Computed values

crystal, symmetry, system, method, remark, average electron effective mass [m_0]
monoclinic Ge4S2SeTe, "Pm, monoclinic", -1% equibiaxial strain in (001), DFT (LDA), doubtful, 0.33